Computed values

Task: estimate the r²SCAN result for Ga3 La1 Ru1 in Pm-3m.
Answer: absolute value of eQV_zz/h at the ruthenium nucleus 26.5 MHz and highest ν_NQR(Ru) 7.95 MHz

Task: estimate the r²SCAN result for Ca1 Ga3 La1 O1 S6 in P2_1.
Answer: absolute value of eQV_zz/h at the lanthanum nucleus 40.8 MHz, highest ν_NQR(La) 7.90 MHz, zz component of the O electric-field-gradient tensor in its principal axis system -5.06 ×10²¹ V/m², asymmetry parameter η of the O EFG tensor 0.91, absolute value of eQV_zz/h at the oxygen nucleus 3.13 MHz and highest ν_NQR(O) 0.841 MHz

Task: estimate the r²SCAN result for Ba1 Ge3 in P6_3/mmc.
Answer: absolute value of eQV_zz/h at the germanium nucleus 39.1 MHz and highest ν_NQR(Ge) 6.33 MHz

Task: estimate the r²SCAN result for Mo1 Pd3 Pt3 in P6_3/m.
Answer: absolute value of eQV_zz/h at the palladium nucleus 63.9 MHz and highest ν_NQR(Pd) 18.6 MHz

Q: What does r²SCAN give for As2 Ca2 Co2 N1 in C2/m?
A: The absolute value of eQV_zz/h at the cobalt nucleus is 39.2 MHz, the highest ν_NQR(Co) is 7.55 MHz, the zz component of the As electric-field-gradient tensor in its principal axis system is 6.08 ×10²¹ V/m², the asymmetry parameter η of the As EFG tensor is 0.82, the absolute value of eQV_zz/h at the arsenic nucleus is 45.7 MHz and the highest ν_NQR(As) is 25.3 MHz.

Task: estimate the r2SCAN+rVV10 result for Au1 Sb1 Sr1 in P-6m2.
Answer: absolute value of eQV_zz/h at the antimony nucleus 308 MHz and highest ν_NQR(Sb) 92.3 MHz

Q: What does r²SCAN give for In1 Mg1 Sr1 Zn2 in Imm2?
A: The absolute value of eQV_zz/h at the magnesium nucleus is 4.93 MHz, the highest ν_NQR(Mg) is 1.38 MHz, the zz component of the In electric-field-gradient tensor in its principal axis system is 10.7 ×10²¹ V/m², the asymmetry parameter η of the In EFG tensor is 0.02, the absolute value of eQV_zz/h at the indium nucleus is 200 MHz and the highest ν_NQR(In) is 33.4 MHz.

Task: estimate the r²SCAN result for Hf1 In1 Sc14 in P4/mmm.
Answer: absolute value of eQV_zz/h at the indium nucleus 1.98 MHz and highest ν_NQR(In) 0.331 MHz